Calculated properties

an N vacancy near the interface of Si3N4 on Si(001), 0.5 Å into the Si from interface 2, at a site bonded to 3 Si; TASK (remark: one site in one model; shallow levels aren't counted; the carrier is trapped on other atoms nearby; its rebonding leaves an atom further out short of a bond); stable charge with the Fermi level at the VBM of Si: 0.00 e
amorphous In-Ga-Zn oxide (In:Ga:Zn = 5:1:3), O atom (neighbours Ga at 1.83 Å (which has 4 O), In at 2.07 Å (6 O), In at 2.17 Å (4 O), In at 2.37 Å (6 O); 3.84 Å from the defect) at an O vacancy holding one H (charge -1; as H on metal; the missing O was bonded to 2 In and 2 Zn; nearest metals Zn at 1.7 Å, Zn at 2.0 Å, In at 2.3 Å, In at 2.4 Å and Ga at 3.5 Å); HSE06 on r2SCAN geometries (remark: such values missed their lab check; a learned potential made the glass; it may ionize in a larger cell; metals trap two of the electrons, and in HSE06 such forms are almost never as stable as charge +1; the sign means little, as η is near 1); quadrupole coupling C_Q of ¹⁷O: 3.22 MHz; field-gradient asymmetry η: 0.93
Ge(100)-(2×1), with one OH and one H on each dimer, and every OH on the same side of the row, Cl atom (in Cl3Zr; bonded to Zr; one of 3 alike) of reacted ZrCl4 (split into Cl3HOZr (with OH from the slab, on O) and Cl (on Ge)), coverage 0.78 per nm²; PBEsol ΔSCF on r2SCAN+rVV10 geometries (remark: its lab check passed, but had no case like this; other products may be lower); core-level Cl 2p3/2 binding energy (from the vacuum level of the adsorbate-free surface, calibrated to one measured line): 203.56 eV
the reactant complex of the gas-phase ligand exchange TaH3Br2 + BH3 → TaH4Br + BH2Br, singlet; ωB97X-D3(BJ); Ta-Br distance (bond that the reaction breaks): 2.44 Å; Ta-Br Mayer bond order (bond that the reaction breaks): 1.16; B-H distance (bond that the reaction breaks): 1.27 Å; B-H Mayer bond order (bond that the reaction breaks): 0.62; Ta-H distance (bond that the reaction forms): 2.00 Å; Ta-H Mayer bond order (bond that the reaction forms): 0.32
gas-phase dissociative electron attachment e⁻ + SiF3(StBu) → SiF2(StBu) + F⁻; CCSD(T)//ωB97X-D3(BJ) (remark: not checked against measurements); thermochemical threshold energy at 0 K: 3.60 eV
amorphous indium-gallium oxide (2:1 In:Ga), O atom (of those within 4 Å) whose 1s level changes most at an O vacancy (charge +2); r2SCAN with a full core hole (remark: such values missed their lab check; a learned potential made the glass; some sites aren't minima in HSE06; some sites include a lasting rearrangement of the glass); shift of the onset of the O K-edge absorption (relative to the same atom without the defect, mean over the 5 sites where it's bonded to 3 In): -0.39 eV; shift of the onset of the O K-edge absorption (relative to the same atom without the defect, mean over the 6 sites where it's bonded to 3 In and 1 Ga): 0.06 eV; shift of the onset of the O K-edge absorption (relative to the same atom without the defect, mean over the 4 sites where it's bonded to 1 In and 2 Ga): 0.19 eV; shift of the centroid of the O K-edge absorption (relative to the same atom without the defect, mean over 35 sites): -0.12 eV; shift of the centroid of the O K-edge absorption (relative to the same atom without the defect, lowest of 35 sites): -0.95 eV; shift of the centroid of the O K-edge absorption (relative to the same atom without the defect, highest of 35 sites): 0.43 eV
PtAl2 (platinum dialuminide) (Fm-3m, cubic), CaF2-type, uniaxial tensile stress along [100] superimposed on a fixed hydrostatic pressure of 4 GPa, other stresses relaxed, stress and strain measured from the pressurized state; DFT-r2SCAN (remark: past the first instability in r2SCAN); distance between the Al-Al neighbours that the load stretches most (at 40% tensile strain): 4.093 Å; distance between the Al-Al neighbours that the load stretches most (at 42.5% tensile strain): 4.166 Å; distance between the Al-Al neighbours that the load stretches most (at 45% tensile strain): 4.239 Å; distance between the Al-Al neighbours that the load stretches most (at 47.5% tensile strain): 4.312 Å; distance between the Al-Al neighbours that the load stretches most (at 50% tensile strain): 4.386 Å; distance between the Al-Al neighbours that the load stretches most (at 52.5% tensile strain): 4.459 Å
α-cristobalite SiO2(101) with a single-silanol density of 4.9 nm⁻², reaction O-Ti(C5H5)(NMe2)2* + NH3 → O-Ti(C5H5)(NH2)(NMe2)* + HNMe2 (co-reactant's ligand exchange; following O-H* + TiCp(NMe2)3 → O-Ti(C5H5)(NMe2)2* + HNMe2; the grafted Ti is bonded to one O of the surface), calculated in a cell of 1.63 square nanometers; transition-state theory on RPBE//r2SCAN+rVV10 (remark: r2SCAN+rVV10 missed its lab check on barriers; a higher saddle may lie on the way); log10 of the rate of crossing the barrier in s⁻¹ (from the gas at 1 Torr, per free site, 100 °C): -13.9; log10 of the rate of crossing the barrier in s⁻¹ (from the gas at 1 Torr, per free site, 200 °C): -10.7; log10 of the rate of crossing the barrier in s⁻¹ (from the gas at 1 Torr, per free site, 300 °C): -8.6; log10 of the rate of crossing the barrier in s⁻¹ (from the gas at 1 Torr, per free site, 400 °C): -7.1; log10 of the rate constant of crossing the barrier in s⁻¹ (from the adsorbed state, 100 °C): -7.2; log10 of the rate constant of crossing the barrier in s⁻¹ (from the adsorbed state, 200 °C): -3.3
Mn-doped Σ3 (111)[1-10] symmetric tilt grain boundary of fcc Ir, solute on the Ir site 2.2 Å away from the interface plane, boundary area of 0.77 nm² per solute atom; DFT-r2SCAN (remark: this method missed its lab check); segregation energy from a substitutional site in bulk Ir (negative if bound): -0.11 eV
N2 adsorbed on Ru(0001) precovered with 2.5 acac per nm², 1.59 nm² cell, acac: acetylacetonate; rev-vdW-DF2; shortest bond from adsorbate N to surface Ru: 1.94 Å; N-N bond length within the adsorbate: 1.13 Å
adsorbed Mo(CH2CHCH2)4 on Mo(110) with preadsorbed CH2CHCH2 at 2.9 per nm², 1.75 nm² of surface per periodic cell; RPBE//rev-vdW-DF2 (remark: the same calculation in rev-vdW-DF2 missed its lab check on clean surfaces; the layer rearranges into a higher form than its reference, and a lower one may exist; the search may have missed a lower arrangement of the layer); adsorption energy (negative if bound): 1.20 eV
β-Si3N4(0001) with 6.0 NH2 and 6.0 NH per nm², Zr atom (in C9H24N3Zr; bonded to 3 N, and to 2 N of the surface) of the adsorbed product of the step N-H* + Zr(NEtMe)4 → N-Zr(NEtMe)3* + HNEtMe, coverage 0.67 per nm²; r2SCAN ΔSCF on r2SCAN+rVV10 geometries (remark: its lab check passed, but had no case like this; its calibration, in a metal, may not carry over; the product may have lower forms; less sure for a transition metal in a compound); core-level Zr 3d5/2 binding energy (from the vacuum level of the adsorbate-free surface, calibrated to one measured line): 184.30 eV
wurtzite ZnO with La on 8.33% of the cation sites and compensating vacancies on 4.17% of the cation sites, stress-free, one quasi-random Zn42La4O48 cell, uniform polarization reversal through the layered hexagonal structure; DFT-r2SCAN (remark: not checked against measurements); switching barrier: 126.7 meV per formula unit; energy of the reversed state relative to the start, with the dopants left in place: 16.4 meV per formula unit; spontaneous polarization (half the charge switched along c): 87.0 μC/cm²
CuAu-type InGaAs2, complex of an interstitial H atom and an interstitial H atom, ordered model with (001) planes alternately In and Ga (mostly random in practice), defect charge 0, symmetry Cs; HSE06 at r2SCAN's lattice; bond length H-H (at the defect, 64-site cell, one k-point): 0.752 Å
amorphous phase of In-Ga-Zn-O with 1:1:4 cation stoichiometry, Ga atom (bonded to 5 O at 1.82 to 2.10 Å), defect-free, melt-quenched sample 6; HSE06 on r2SCAN geometries (remark: such values missed their lab check; a learned potential made the glass); quadrupole coupling C_Q of ⁷¹Ga: -23.4 MHz
amorphous phase of In-Ga-Zn-O with 1:4:1 cation stoichiometry, O atom (bonded to 3 Ga; to 1 In and 2 Ga without the defect; 2.40 Å from the defect) at an O vacancy holding two H (charge 0; as two H on metals; the missing O was bonded to 1 In, 1 Ga and 1 Zn; nearest metals Ga at 1.7 Å, Zn at 2.1 Å, In at 2.3 Å, Ga at 3.3 Å and Ga at 3.7 Å); DFT-r2SCAN (remark: not checked against measurements; a learned potential made the glass; with the core hole its sign may differ); initial-state O 1s binding-energy shift (relative to its element's mean in the defect-free film): 0.03 eV; initial-state O 1s binding-energy shift (relative to the same atom without the defect): 0.18 eV
amorphous phase of In-Ga-Zn-O with 10:1:1 cation stoichiometry, In atom (bonded to 5 O; 3.85 Å from the defect) at an O vacancy holding one H (charge -1; as H on metal; the missing O was bonded to 4 In; nearest metals In at 2.0 Å, In at 2.5 Å, In at 2.5 Å, Ga at 2.7 Å and In at 3.2 Å); DFT-r2SCAN (remark: such values missed their lab check, which had only other elements; a learned potential made the glass; it may ionize in a larger cell; metals trap two of the electrons, and in HSE06 such forms are almost never as stable as charge +1; includes a lasting rearrangement of the glass); quadrupole coupling C_Q of ¹¹⁵In: 120 MHz; field-gradient asymmetry η: 0.75
F-terminated m-ZrO2(-111) (18.0 F nm⁻²), reaction Zr(OH)3* + F* + H2O(g) → Zr(OH)4* + HF(g) at a top Zr atom (originally bonded to 6 F; already out on the surface, 6.4 Å from its lattice site), after surface restructuring, in a cell of 1.33 nm²; r2SCAN+rVV10 (remark: not checked against measurements; a state may be metastable; includes a rearrangement of the surface; the surface has many rebuilt forms, and lower ones may exist; the surface is metastable, as it has a lower form); reaction energy of the ligand's uptake: 0.37 eV
rutile GeO2 (P42/mnm) with Sb/(Sb+Ge) = 6.25% (2.2×10²¹ cm⁻³), non-SOC calculation, ordered array of neutral impurities, host at its undoped r2SCAN lattice constants; TASK on r2SCAN geometries (remark: not checked against measurements); Fermi level above the conduction band edge (undoped host with as many electrons in jellium): 1.501 eV
cubic diamond (carbon), complex of a substitutional Al atom and a substitutional Al atom, most favourable atomic arrangement for each defect charge; DFT-HSE06; transition level above valence band (+1/0): 0.54 eV; pressure coefficient of the transition level's height above the valence band (+1/0): 2 meV/GPa; pressure coefficient of the transition level's depth below the conduction band (+1/0): 3 meV/GPa
hexagonal cadmium selenide, Ba at the Cd position; r2SCAN+rVV10; Bader charge of the Ba atom (defect charge 0): 1.44 e
the reaction Si3H8* → SiH3SiH2SiH2* + H* on Ru/Si-terminated CsCl-type RuSi(110) precovered with 7.2 Cl per nm², 0.97 nm² cell; harmonic transition-state theory on rev-vdW-DF2 (remark: this method missed its lab check on clean surfaces' barriers; the barrier may be too high, as the path starts above the reactants' lowest state; the saddle has no imaginary mode on a rigid slab; the surface itself rearranges; the layer rearranges into a higher form than its reference, and a lower one may exist; any barrier to entering the layer is left out; the saddle is mainly another motion than the bond's breaking); log10 of the reaction probability per collision from the gas (300 °C, if the layer doesn't block it): 0.0
bilayer of H-WSeTe (Se-W-Te from the bottom) on H-WSeTe (Te-W-Se from the bottom) sliding from AbA BaB to AbA CbC stacking, site letters run upward through the stack, cations lowercase and anions uppercase; DFT (LDA) (remark: not checked against measurements; the LDA lacks long-range dispersion); interlayer binding energy (in AbA BaB stacking): 13.75 meV/Å²
2H-stacked WS2 (P63/mmc) in which manganese substitutes for 4.17% of the tungsten atoms (impurity density 7.7×10²⁰ cm⁻³), bulk vdW solid, neutral dopant array, undoped-host lattice parameters from r2SCAN+rVV10, site point group mm2, SOC off; r2SCAN on r2SCAN+rVV10 geometries (remark: not checked against measurements; another form is close in energy, and other methods may prefer it; the valence band edge is ill-defined); calculated mean energy of the majority-spin Mn d level in the gap (above the valence band edge): 0.86 eV; calculated bottom of the majority-spin Mn d level in the gap (above the valence band edge): 0.62 eV; calculated top of the majority-spin Mn d level in the gap (above the valence band edge): 1.04 eV; filling of the majority-spin Mn d level in the gap: 0.0 %; share on Mn of the majority-spin Mn d level in the gap: 47 %
alpha-alumina (R-3c, rhombohedral), complex of La at the Al position and an O vacancy, charge -1, spin 1/2, about C1 symmetry, nucleus: La with 9 O at 2.21 to 3.03 Å, part of the defect and with the most spin; PBEsol on HSE06 geometries; net spin on the atom (in its Voronoi cell): 0.341 electrons
interstitial O near the a-Al2O3/a-In3GaZn2O8 interface, 7.3 Å into the amorphous In3GaZn2O8 from interface 2, bonded to 1 In + 1 O + 1 Zn at charge +2, bonded to 2 In + 2 Zn at charge -2, Fermi level at the VBM of amorphous In3GaZn2O8, against O2 molecules; DFT-HSE06 (remark: one site in one model; not checked against measurements); formation energy (charge +1): -0.45 eV; formation energy (charge 0): 0.59 eV; formation energy (charge -1): 2.64 eV; formation energy (charge -2): 4.07 eV
amorphous indium-zinc oxide (2:1 In:Zn), O atom (bonded to 3 In and 1 Zn; to 2 In and 1 Zn without the defect; 2.67 Å from the defect) at interstitial H (charge -1; as H on metal; nearest metals In at 2.0 Å, In at 2.1 Å, In at 2.8 Å, In at 3.0 Å and Zn at 3.0 Å); HSE06 on r2SCAN geometries (remark: such values missed their lab check; a learned potential made the glass; usually not the lowest form at this charge; includes a lasting rearrangement of the glass); quadrupole coupling C_Q of ¹⁷O: -3.63 MHz
Mo2C (dimolybdenum carbide) (Pbcn, orthorhombic), interstitial In atom; DFT-r2SCAN; Bader charge of In: 0.13 e; magnetic moment of In: 0 μB; relaxation volume: 20.1 Å³; shortest In-Mo distance: 2.52 Å; shortest In-C distance: 2.59 Å
chlorinated (-111) facet of m-HfO2 carrying 9.2 Cl per square nanometre, ligand transfer Cl* + Si(CH3)3(NMe2) → NMe2* + SiCl(CH3)3, which hands NMe2 to a top Hf atom (originally bonded to 4 O and 3 Cl), simulation cell with a 1.31 nm² cross-section parallel to the surface; r2SCAN+rVV10 (remark: includes the strain of a crowded layer); N-Hf distance at the transition state (a bond that the reaction forms): 2.23 Å; Si-Cl distance at the transition state (a bond that the reaction forms): 2.57 Å; Si-N distance at the transition state (a bond that the reaction breaks): 2.60 Å; lower bound on the transition state's imaginary frequency: 155 cm-1
4H-silicon carbide, complex of S at the C position and an interstitial N atom, C_h site, net magnetic moment 0 μB at q = +1 and 1 μB at q = 0, not the lowest-energy form but a metastable one at q = 0; DFT-HSE06 (remark: one charge is never the lowest (negative U); from an extrapolated curve; such barriers missed their lab check, and real ones can be far lower); classical capture barrier from the configuration-coordinate curves (electron capture at charge +1): 0.02 eV; Marcus capture barrier (electron capture at charge +1): 0.04 eV
the aqueous cleavage of the Ge-N bond of GeF3-NHGe(OH)3 (a cluster model of the oxidised surface of a nitride of Ge) by HF2⁻, 3 further explicit waters, etchant at 1 mol/L, associative path; LC-ωPBE-D3(BJ)/SMD//B3LYP-D4 (remark: this method missed its lab check); Gibbs energy barrier at 25 °C (largest rise from the reactants or any minimum reached first): 51.0 kJ/mol; log10 of the Eyring rate per bond in s⁻¹ (25 °C, 1 mol/L of etchant): 3.9
amorphous phase of In-Ga-Zn-O with 1:3:2 cation stoichiometry, O atom (bonded to 1 Ga and 2 Zn; to 2 Ga and 1 Zn without the defect; 2.74 Å from the defect) at an O vacancy holding one H (charge +1; as H on metal; the missing O was bonded to 1 Ga and 3 Zn; nearest metals Zn at 1.9 Å, Zn at 1.9 Å, Ga at 2.4 Å, Zn at 3.0 Å and Ga at 3.4 Å); DFT-r2SCAN (remark: such values missed their lab check; a learned potential made the glass); quadrupole coupling C_Q of ¹⁷O: 4.45 MHz; field-gradient asymmetry η: 0.11